DFT results

Sc3AuAl2, (110) film, about 10 Å thick, with Ga for the outermost Al | HSE06 | calculated band-gap energy: 0.0 eV
cubic LaCrF6 (Fm-3m, #225), (001) facet, 12.6 Å film | HSE12s | calculated band-gap energy: 6.1 eV
tetragonal Tl2WBr6 (I4/m, #87), (101) facet, 11.7 Å film | r2SCAN | calculated band-gap energy: 0.0 eV
monoclinic Ag8Sn3 (C2/m, #12) | r2SCAN | calculated band-gap energy: 0.0 eV
CdAlSbSe (R3m), (11-20) surface, 19.5 Å film | PBEsol | calculated band-gap energy: 0.8 eV
rhombohedral BaPdGe2 (R-3m, #166), (11-20) facet, 12.8 Å film | HSE06 | calculated band-gap energy: 0.0 eV
La3Pt2NiSn3, (10-10) film, about 13 Å thick (on the ordered crystal's own axes) | r2SCAN | calculated band-gap energy: 0.0 eV
Ag3Sn (Cmcm) | AM05 | calculated band-gap energy: 0.0 eV [experiment: Ag3Sn (Pmmn): band gap 0 eV (a metal, no gap)]